Computed values

the gas-phase reaction Si(NC4H8)(OMe)3 → Si(OMe)3 + NC4H8 (NC4H8: pyrrolidino) was studied in PBE0-D3(BJ), where its reactant Si-N distance to the leaving group equals 1.694 Å, its total Wiberg-Mayer bond index to the leaving ligand equals 0.84, its k_rel (relaxed force constant) of the bond undergoing dissociation equals 473 N/m, its Bader charge of the leaving ligand in the reactant equals -0.77 e and its vertical electronic dissociation energy (unrelaxed fragments) equals 431 kJ/mol.
the gas-phase reaction Si(NH2)(OMe)3 → Si(OMe)3 + NH2 was studied in PBE0-D3(BJ), where its reactant Si-N distance to the leaving group equals 1.697 Å, its total Wiberg-Mayer bond index to the leaving ligand equals 0.86, its k_rel (relaxed force constant) of the bond undergoing dissociation equals 422 N/m, its Bader charge of the leaving ligand in the reactant equals -0.77 e and its vertical electronic dissociation energy (unrelaxed fragments) equals 489 kJ/mol.
the gas-phase reaction SiCl3(NEtMe) → SiCl3 + NEtMe was studied in PBE0-D3(BJ), where its reactant Si-N distance to the leaving group equals 1.684 Å, its total Wiberg-Mayer bond index to the leaving ligand equals 0.89, its k_rel (relaxed force constant) of the bond undergoing dissociation equals 468 N/m, its Bader charge of the leaving ligand in the reactant equals -0.73 e and its vertical electronic dissociation energy (unrelaxed fragments) equals 410 kJ/mol.
Within PBE0-D3(BJ), the gas-phase reaction SiH3(NEt2) → SiH3 + NEt2 is found to have a reactant Si-N distance to the leaving group of 1.716 Å, a total Wiberg-Mayer bond index to the leaving ligand of 0.90, a k_rel (relaxed force constant) of the bond undergoing dissociation of 422 N/m, a Bader charge of the leaving ligand in the reactant of -0.77 e and a vertical electronic dissociation energy (unrelaxed fragments) of 384 kJ/mol.
the gas-phase reaction Si(NCO)(NMe2)3 → Si(NMe2)3 + NCO was studied in PBE0-D3(BJ), where its reactant Si-N distance to the leaving group equals 1.735 Å, its total Wiberg-Mayer bond index to the leaving ligand equals 0.71, its k_rel (relaxed force constant) of the bond undergoing dissociation equals 329 N/m, its Bader charge of the leaving ligand in the reactant equals -0.85 e and its vertical electronic dissociation energy (unrelaxed fragments) equals 537 kJ/mol.
the gas-phase reaction SiH3(NHtBu) → SiH3 + NHtBu was studied in PBE0-D3(BJ), where its reactant Si-N distance to the leaving group equals 1.718 Å, its total Wiberg-Mayer bond index to the leaving ligand equals 0.91, its k_rel (relaxed force constant) of the bond undergoing dissociation equals 405 N/m, its Bader charge of the leaving ligand in the reactant equals -0.77 e and its vertical electronic dissociation energy (unrelaxed fragments) equals 407 kJ/mol.
the gas-phase reaction SiH3(NsBu2) → SiH3 + NsBu2 was studied in PBE0-D3(BJ), where its reactant Si-N distance to the leaving group equals 1.716 Å, its total Wiberg-Mayer bond index to the leaving ligand equals 0.90, its k_rel (relaxed force constant) of the bond undergoing dissociation equals 427 N/m, its Bader charge of the leaving ligand in the reactant equals -0.77 e and its vertical electronic dissociation energy (unrelaxed fragments) equals 386 kJ/mol.
the gas-phase reaction SiF(NMe2)3 → SiF(NMe2)2 + NMe2 was studied in PBE0-D3(BJ), where its reactant Si-N distance to the leaving group equals 1.701 Å, its total Wiberg-Mayer bond index to the leaving ligand equals 0.84, its k_rel (relaxed force constant) of the bond undergoing dissociation equals 456 N/m, its Bader charge of the leaving ligand in the reactant equals -0.78 e and its vertical electronic dissociation energy (unrelaxed fragments) equals 423 kJ/mol.
Within PBE0-D3(BJ), the gas-phase reaction SiCp(NMe2)3 → SiCp(NMe2)2 + NMe2 is found to have a reactant Si-N distance to the leaving group of 1.726 Å, a total Wiberg-Mayer bond index to the leaving ligand of 0.81, a k_rel (relaxed force constant) of the bond undergoing dissociation of 379 N/m, a Bader charge of the leaving ligand in the reactant of -0.79 e and a vertical electronic dissociation energy (unrelaxed fragments) of 397 kJ/mol.
Within PBE0-D3(BJ), the gas-phase reaction SiCl3(NC4H8) → SiCl3 + NC4H8 (NC4H8: pyrrolidino) is found to have a reactant Si-N distance to the leaving group of 1.680 Å, a total Wiberg-Mayer bond index to the leaving ligand of 0.89, a k_rel (relaxed force constant) of the bond undergoing dissociation of 466 N/m, a Bader charge of the leaving ligand in the reactant of -0.73 e and a vertical electronic dissociation energy (unrelaxed fragments) of 412 kJ/mol.
Within PBE0-D3(BJ), the gas-phase reaction SiF3(NHiPr) → SiF3 + NHiPr is found to have a reactant Si-N distance to the leaving group of 1.667 Å, a total Wiberg-Mayer bond index to the leaving ligand of 0.92, a k_rel (relaxed force constant) of the bond undergoing dissociation of 530 N/m, a Bader charge of the leaving ligand in the reactant of -0.74 e and a vertical electronic dissociation energy (unrelaxed fragments) of 476 kJ/mol.
the gas-phase reaction SiCl2(NH2Me) → SiCl2 + MeNH2 was studied in PBE0-D3(BJ), where its reactant Si-N distance to the leaving group equals 2.017 Å, its total Wiberg-Mayer bond index to the leaving ligand equals 0.54, its k_rel (relaxed force constant) of the bond undergoing dissociation equals 110 N/m, its Bader charge of the leaving ligand in the reactant equals 0.04 e and its vertical electronic dissociation energy (unrelaxed fragments) equals 134 kJ/mol.